Calculated properties

Q: What does r2SCAN+rVV10 give for Al(111) [Fm-3m] grown on NiTiO<sub>3</sub>(0001) [R-3]?
A: The shortest nearest-neighbor distance across the interface is 1.80 Å and the interface dipole barrier is 0.86 eV.

Task: estimate the r²SCAN result for TaRh3 on Si(110).
Answer: areal energy density of the interface -0.73 J m-2

Q: What does r²SCAN give for TiAl<sub>3</sub> deposited on InP(100)?
A: The areal energy density of the interface is 0.79 J m-2.

Q: What does r2SCAN+rVV10 with HSE06 band edges give for Ir(111) on MgF2(100) (rutile structure)?
A: The n-type Schottky barrier height is 3.61 eV.

Task: estimate the dielectric-dependent PBE0 result for the a-Be<sub>0.5</sub>Hf<sub>0.5</sub>O<sub>0.91</sub>N<sub>0.39</sub>/Si insulator-semiconductor interface (remark: a learned potential made the glass; this method failed its lab check).
Answer: calculated insulator band gap 4.784 eV

Q: What does r2SCAN+rVV10 with HSE06 band edges give for a TaP(103) [I4<sub>1</sub>md]/Lu<sub>2</sub>O<sub>3</sub>(110) [Ia-3] Schottky contact (remark: this method failed a lab check: a barrier's change between two metals on one substrate)?
A: The n-type Schottky barrier height is 2.29 eV and the p-type Schottky barrier height is 3.43 eV.

Task: estimate the r²SCAN result for C replacing As or P at the interface of In<sub>0.5</sub>Ga<sub>0.5</sub>As grown on InP(001) (1.43×10¹⁴ cm⁻²).
Answer: segregation energy from bulk InP -0.22 eV, segregation energy from bulk In<sub>0.5</sub>Ga<sub>0.5</sub>As 0.08 eV and E(dopant in In<sub>0.5</sub>Ga<sub>0.5</sub>As) − E(dopant in InP) -0.30 eV

Q: What does r2SCAN+rVV10 give for monolayer MoSi2N4 on Nb(100)?
A: The unrelaxed work of adhesion is 0.769 J m-2, the height of the monolayer above the substrate surface is 2.521 Å, the WF of the contact is 3.650 eV and the vacuum level (VL) shift due to the added sheet is -0.240 eV.

Q: What does r2SCAN with HSE06 band edges give for Zr<sub>3</sub>Au deposited on Cd<sub>2</sub>SeTe(110) (remark: this method failed its lab check)?
A: The n-type Schottky barrier height is -0.37 eV and the p-type Schottky barrier height is 1.47 eV.

Q: What does r²SCAN give for a-HfO<sub>2</sub> covered by crystalline W<sub>3</sub>ZrC<sub>4</sub>, interfacial oxygen 2 nm⁻² (remark: a learned potential made the glass)?
A: The metal work function after separation from the dielectric is 5.424 eV and the unrelaxed W<sub>sep</sub> is 3.427 J m-2.

Task: estimate the r²SCAN result for a-HfO<sub>2</sub> covered by crystalline V<sub>3</sub>Zr, interfacial oxygen 2 nm⁻² (remark: a learned potential made the glass).
Answer: metal work function after separation from the dielectric 4.037 eV and unrelaxed W<sub>sep</sub> 3.646 J m-2

Task: estimate the r2SCAN+rVV10 result for Se(10-10) [P3<sub>1</sub>21] grown on GeO<sub>2</sub>(101) [P4<sub>2</sub>/mnm].
Answer: work of separation 0.42 J m-2, shortest nearest-neighbor distance across the interface 2.80 Å and interface dipole barrier -0.84 eV

Task: estimate the r2SCAN+rVV10 result for Cr(110) on YTaO4(−111) (M′-fergusonite structure) (remark: this method failed a lab check: a work of adhesion's change between two substrates).
Answer: work of separation 1.52 J m-2, work of adhesion (limited to the metal's work of cohesion) 1.52 J m-2 and wetting angle 121 °

Task: estimate the r2SCAN+rVV10 result for a film of Ir(001) on Hf-terminated SrHfO<sub>3</sub>(101).
Answer: interfacial spacing d 2.09 Å

Task: estimate the r2SCAN+rVV10 result for a film of Sn(100) on Li<sub>2</sub>O(110) (remark: this method failed a lab check: a work of adhesion's change between two substrates).
Answer: work of separation 0.61 J m-2, work of adhesion (limited to the metal's work of cohesion) 0.61 J m-2 and wetting angle 88 °

Task: estimate the r2SCAN+rVV10 result for PbZrO<sub>3</sub>(001) [Pbam] (distorted by relaxation) grown on Pd(100) [Fm-3m] (remark: this method missed its lab check).
Answer: film electronic permittivity (out-of-plane) 5.73